Calculated properties

hydroxylated β-Ga2O3(010) surface (5.8 terminal OH nm⁻², 5.8 bridging OH nm⁻²), reaction OH* + tBuOH → OtBu* + H2O (surface group's replacement), periodic surface cell, 1.37 nm² by r²SCAN+rVV10 → transition-state Bader charge of the reacting Ga atom 2.03 e, transition-state Bader charge of the reacting H atom 0.64 e
otherwise clean GaAs(111)A-2×2, reaction PH3(g) + Cl* → PH2* + HCl(g) (exchange with a surface group; the molecule's H atom bonds to the surface group's Cl atom, and the rest of the molecule stays on the surface) at a surface Ga atom, H on an adjacent As, 1.66 nm² surface cell by r²SCAN+rVV10 (remark: the saddle may be that of another motion) → transition-state Bader charge of the reacting Ga atom 0.76 e, transition-state Bader charge of the reacting Cl atom -0.34 e, transition-state Bader charge of the reacting P atom 0.67 e, transition-state Bader charge of the reacting H atom 0.34 e